When a polycrystalline hcp Ru interconnect line with no liner (depth-to-width ratio 2, at 295 K, specularity p = 0, grain length equal to conductor width) is calculated with r2SCAN + a Boltzmann-Landauer line model (remark: not checked against measurements; some of the line model's inputs missed their lab checks; the functionals differ widely on the bulk resistivity; the grain boundaries' resistance may not be converged), the resistivity added by grain-boundary scattering (10 nm wide trench) is 7.18 μΩ cm and the resistivity added by grain-boundary scattering (20 nm wide trench) is 3.59 μΩ cm.
When a polycrystalline fcc Cu interconnect line with no liner (depth-to-width ratio 2, at 295 K, specularity p = 0, grain length equal to conductor width) is calculated with r2SCAN + a Boltzmann-Landauer line model (remark: not checked against measurements; some of the line model's inputs missed their lab checks; the grain boundaries' resistance may not be converged; the grain boundaries' resistance may depend on the cell), the resistivity added by grain-boundary scattering (10 nm wide trench) is 1.89 μΩ cm and the resistivity added by grain-boundary scattering (20 nm wide trench) is 0.943 μΩ cm.